First-principles data

Q: What does r²SCAN+rVV10 give for the reaction Ru(EtCp)* + H2 → RuH* + EtCpH on methylated amorphous SiO2 (a model of SiOCH), with 2.8 Si-CH3 and 1.4 OH per nm², carrying the product of O-H* + Ru(EtCp)2 → O-Ru(EtCp)* + EtCpH (1.45 nm² cell) (remark: not checked against measurements; a lower path may exist; a spin crossing wasn't calculated; one patch of a glass that a learned potential made; the precursor's own reaction is doubtful; the slab may have a lower form)?
A: The surface reaction barrier starting from the adsorbed state is 1.84 eV and the saddle-point energy relative to the isolated reactants is 1.31 eV.

Q: What does rev-vdW-DF2//r²SCAN+rVV10 give for the reaction Ge2H6(g) + H* → GeH3* + GeH4(g) (exchange with a surface group; the molecule's Ge atom gives one of its own H atoms to the leaving group, and takes the surface's) at a surface Si atom on H-terminated Si(001)-(2×1) under +1.5% in-plane strain (2.44 nm² simulation cell) (remark: not checked against measurements)?
A: The barrier height referenced to the adsorbed state is 1.45 eV, the energy of the transition state above the separated reactants is 1.08 eV, the reverse reaction barrier relative to the adsorbed product state is 1.47 eV and the overall reaction barrier, maximum energy rise from any state to a subsequent state, including product desorption is 1.45 eV.

Task: estimate the RPBE//r²SCAN+rVV10 result for the reaction H* + H* → H2(g) (recombinative desorption) at neighbouring atoms of two dimers in one row (Ge-H and Ge-H) on otherwise clean Si(001)-2×1, with its top layer of Ge (2.36 nm² cell) (remark: r2SCAN+rVV10 missed its lab check on barriers; a state with two lone dangling bonds may have a lower, spin-polarized form).
Answer: activation barrier from the start of the path 1.32 eV and reverse reaction barrier relative to the adsorbed product state 0.77 eV

Q: What does rev-vdW-DF2 on r²SCAN+rVV10 geometries give for the reaction Si-N + H2S → Si-SH + H-N of one molecule with one Si-N bond in Si3N4 in non-crystalline form (mean from a sample of 3 typical bonds) (remark: barely checked against measurements; a learned potential made the glass; probably about 0.2 eV too low, to judge by coupled cluster on molecules; many such bonds gave no path; at some sites the attacked bond doesn't fully break; at some sites the search may have missed a lower form; at some sites a higher saddle may lie on the way; at some sites it includes the molecule's move from another atom, where it may react more easily)?
A: The transition-state energy above the molecule's lowest state beside the bond is 0.95 eV.